First-principles data

Q: What does r2SCAN+rVV10 give for the (010) surface of AgCdGaTe3 in Cm (ending in AgCdGaTe3 over AgCdGaTe3, from the bulk band edges)?
A: The IP is 4.90 eV.

Task: estimate the r2SCAN with HSE06 band edges result for substitutional Se on the S site in pyrite-type CdS<sub>2</sub> (in the growth that favours it most) (remark: further charges may be stable).
Answer: E<sub>form</sub> at the VBM (q = 0) 0.14 eV

Q: What does r²SCAN give for a neutral Ga vacancy defect in LaPtGa in Pnma (Ga-rich)?
A: The E<sub>f</sub> is 1.57 eV.

Task: estimate the r2SCAN with HSE06 band edges result for substitutional N on the O site in SrY<sub>2</sub>Si<sub>3</sub>O<sub>10</sub> in P-1 (site 2i at 0.24 0.89 0.49).
Answer: zero-phonon line for electron capture in charge state 0 4.13 eV, Franck-Condon shift d<sub>FC</sub> for capture of an electron by a center of charge 0 1.44 eV, ⟨ħω⟩ (e⁻ capture, initial q = 0) 81 meV, S (Huang–Rhys, lower bound) for e⁻ capture at q = 0 17.8, classical CC-diagram barrier to nonradiative electron trapping by a defect of charge 0 1.25 eV and emission maximum assuming radiative electron capture by a center of charge 0 2.69 eV

Q: What does r2SCAN+rVV10 on a learned potential's paths give for In migration by the vacancy mechanism in luzonite-type In3GaAs4 in P-43m (charge: 3, path: the easiest)?
A: The E<sub>m</sub> is 1.58 eV.

Task: estimate the r²SCAN result for the (010) surface of MgZrZnIn in Pmmm (outermost layer MgIn, subsurface ZrZn).
Answer: workfunction 3.88 eV

Q: What does r²SCAN give for the (001) surface of V<sub>3</sub>Te<sub>4</sub> in C2/m (outermost layer Te, subsurface VTe)?
A: The μ<sub>loc</sub> (topmost V atoms) is 2.09 μB.

Q: What does r2SCAN+rVV10 with HSE06 band edges give for Te vacancy in AgAlTeSe in I212121 (remark: further charges may be stable)?
A: The ZPL energy for hole capture by the -2 charge state is 1.41 eV, the relaxation energy for hole capture in charge state -2 is 0.46 eV, the PL peak position for radiative hole capture by the -2 charge state is 0.94 eV and the emission linewidth at 300 K for hole capture by the -2 charge state is 0.37 eV.

Q: What does r2SCAN+rVV10 give for CaCdSn<sub>2</sub>Se<sub>4</sub> in P2/m?
A: The formation energy is -0.92 eV/atom.

Task: estimate the r²SCAN result for the (10-11) surface of AgCuGa2O4 in P-6m2 (ending in half a plane of Ga over O, from the bulk band edges).
Answer: IP 4.27 eV

Q: What does r2SCAN with HSE06 band edges give for S vacancy in SrYAgS3 in Pnma (site 4c at 0.12 0.25 0.87) (remark: further charges may be stable)?
A: The (2+/0) transition level above the valence band is 0.66 eV and the (2+/0) transition level below the conduction band is 1.72 eV.

Q: What does r²SCAN give for a neutral O vacancy defect in ZnGaAlO<sub>4</sub> in Imma (site 8i at 0.23 0.25 0.02, O-rich)?
A: The E<sub>f</sub> is 5.52 eV.